First-principles data

Compound	Symmetry	System	Functional	Remark	Result
Sr2In3N2	P21/m	-	r2SCAN meta-GGA	-	net moment 0.00 μB per atom
FeCN$_3$H$_6$S$_2$	P$\bar{1}$	-	r²SCAN+rVV10	-	energy of formation -0.37 eV per atom
(1 1 1) AlIr$_2$Mn$_3$ surface	Fd$\bar{3}$m	-	r2SCAN meta-GGA	-	surface energy 1.63 J/m²
In$_2$O$_5$W$_2$	P$\bar{1}$	-	r2SCAN meta-GGA	-	net moment 0.00 μB per atom
(10$\bar{1}$0) BMn$_3$Rh$_3$Si$_2$ surface	P$\bar{6}$2m	-	r2SCAN meta-GGA	-	work function 4.51 eV
BaKSb	F$\bar{4}$3m	type: ZrBeSi	the RPA on a second structure type (on r²SCAN's orbitals)	-	relative energy of the ZrBeSi-type form by the RPA -54 meV per atom
Ti2GeO5	Pca21	-	r²SCAN+U	-	volume 12.3 Å³ per atom
NiTiW$_2$	P4$_2$/mmc	-	r2SCAN meta-GGA	-	volume 14.6 Å³ per atom
BaCaS2	P63/mmc	-	r2SCAN meta-GGA	-	volume 28.3 Å³ per atom
Ca$_2$O$_7$Ru$_2$	Ima2	-	HSE06 hybrid DFT	-	calculated least direct gap 1.75 eV
HgNi3O4	P63/mmc	(10-10) surface	r²SCAN+U	-	ionization potential 5.33 eV
(1 1 0) CaNi$_2$O$_4$Sr surface	I4/mmm	-	r2SCAN meta-GGA	-	surface energy 0.95 J/m²
Pt4Ge	P4/mmm	-	r2SCAN meta-GGA	-	density 17.92 g/cm³; energy above competing phases 71 meV/atom; cohesive energy 5.51 eV/atom; states at Fermi level 0.73 per eV per atom
GaMoO$_5$Zn$_2$	P3m1	-	r2SCAN meta-GGA	-	density 6.09 g/cm³; energy above competing phases 107 meV/atom; cohesive energy 4.61 eV/atom
Mg2MnAl2V3O2(PO4)4(OH)F	P1	-	r²SCAN+U	-	density 3.18 g/cm³; energy above competing phases 160 meV/atom
NiW2O7	P1	-	r²SCAN+U+rVV10	the magnetic order is undecided	largest atomic moment 1.68 μB; magnetisation 0.00 T; lead of parallel spins over the best other order -3 meV per magnetic atom
Sb$_2$SnV$_3$	P2$_1$/m	-	r2SCAN meta-GGA	-	bulk modulus 84 GPa
CoPd2Pt	P-6m2	-	r2SCAN meta-GGA	-	largest atomic moment 2.29 μB; magnetisation 0.62 T; size of the spin polarisation at Fermi level 67 %; lead of parallel spins over the best other order 16 meV per magnetic atom
FNSSrZr	P4/nmm	-	r2SCAN meta-GGA	-	density 4.18 g/cm³; energy above competing phases 35 meV/atom; cohesive energy 5.94 eV/atom
GaO$_6$RuSr$_2$	Pm$\bar{3}$m	-	HSE06 hybrid DFT	-	energy of formation -2.07 eV per atom
AlO(NO3)	Pnma	-	an optimally tuned hybrid	-	calculated band gap 7.12 eV
C$_2$Nb$_7$	P$\bar{1}$	treated as non-magnetic	r2SCAN meta-GGA	-	energy of formation -0.37 eV per atom
CaIr$_2$O$_5$	P4$_2$/mnm	-	r2SCAN meta-GGA	-	density 8.84 g/cm³; cohesive energy 5.27 eV/atom; states at Fermi level 0.354 per eV per atom
(1 0 0) Fe$_2$Pd$_3$Sn$_4$Ti$_4$ surface	P4$_2$/nmc	-	r2SCAN meta-GGA	-	surface energy 1.63 J/m²
HfN$_4$Ti$_2$	P4$_1$22	-	r2SCAN meta-GGA	-	volume 11.7 Å³ per atom
Co$_4$Mn$_3$Pt	Amm2	-	r2SCAN meta-GGA	-	net moment 1.28 μB per atom
Mo$_2$N$_3$Y	Cmmm	-	r2SCAN meta-GGA	-	energy of formation -0.80 eV per atom
CsCuGeS$_4$	P4$_2$/mnm	-	r2SCAN meta-GGA	-	density 2.89 g/cm³; energy above competing phases 67 meV/atom; cohesive energy 3.53 eV/atom
FeNbRh$_2$	I4/mmm	-	r2SCAN meta-GGA	-	energy of formation -0.38 eV per atom
O$_4$TiW	P$\bar{1}$	treated as non-magnetic	r2SCAN meta-GGA	-	calculated least direct gap 0.45 eV
Bi$_2$Fe$_2$O$_5$	Pna2$_1$	-	r²SCAN+U+rVV10	-	volume 14.0 Å³ per atom
Mg$_2$Ti$_3$	Cmcm	-	r2SCAN meta-GGA	-	energy of formation 0.03 eV per atom